crystal, case, theory, remark, initial-state contribution to the defect-induced C 1s binding-energy shift of an atom 3.5 Å from the defect's center [eV], initial-state contribution to the defect-induced Si 2p binding-energy shift of an atom 3.6 Å from the defect's center [eV], defect-induced C 1s BE shift without final-state effects (mean of 2 atoms 3.6 Å from the defect center) [eV]
4H-SiC/SiO₂ heterostructure formed on the polar faces, "C dangling bond (backed by three Si) with added F (charge 0; 0.2 Å into the 4H-SiC from the interface at the C face (000-1) of 4H-SiC; nearest its centre are C at 0.7 Å, F at 0.7 Å and Si at 2.1 Å) in a stack", PBEsol on HSE06 geometries, atoms' shifts narrowly missed their lab check; one small model of the interface, 0.02, -0.19, 0.09